Calculated properties

At the r2SCAN level, a configurationally random alloy of PdTe0.5Bi0.5 (P6_3/mmc) shows a V/N of 22.2 A^3/atom.

At the r2SCAN level, a configurationally random alloy of La0.5Bi0.5VO4 (I4_1/amd) shows a V/N of 14.8 A^3/atom.

At the r2SCAN with HSE06 band edges level, a Va_{Al} center in Al7 Ga1 N8 (Cm) (site 4b, x/a = 0.33, y/b = 0.25, z/c = 0.17) (remark: further charges may be stable) shows a zero-phonon line (ZPL) for electron capture at q = -2 of 2.02 eV, an E_rel (e⁻ capture at q = -2) of 0.70 eV, an average phonon energy for electron capture in charge state -2 of 80 meV, a lower bound on the HR factor for electron capture at charge -2 of 8.8, a classical electron capture barrier for charge state -2 of 0.62 eV and an Eem (radiative e⁻ capture, initial charge -2) of 1.32 eV.

According to r2SCAN with HSE06 band edges, a Ce_{Li} center in Li2 O4 Rb2 Si1 (P-1) (2i site at (0.2, 0.59, 0.42), under the growth conditions most favorable for the defect) has a defect formation energy E^f for a mid-gap Fermi level of 2.16 eV.

According to r2SCAN, F on O's site next to Y on Sn's site in α-SnO (P4/nmm) (remark: F_O–Y_Sn(+2) has rearranged away from the named sites; F_O–Y_Sn(0) has rearranged away from the named sites) has a trap level Et − Ev (0/2+) of 0.10 eV.

At the r2SCAN with HSE06 band edges level, a H_{i} center in Cs1 F2 H4 N1 (Pnma) shows a trap level Et − Ev (−/+) of 5.35 eV and a trap depth Ec − Et (−/+) of 2.37 eV.

At the PBE0 level, F_{i}–Hf_{In} in bixbyite indium oxide (remark: Hf_In–F_i can rearrange into a lower defect) shows a trap level Et − Ev (0/+) of 1.09 eV.

At the r2SCAN+rVV10 with HSE06 band edges level, La on Ra's site in Ra2SrSe3 (P-3m1) (in the growth that favours it most) (remark: further charges may be stable) shows a defect formation energy ΔHD,q (q = +1, EF = EV) of -2.27 eV.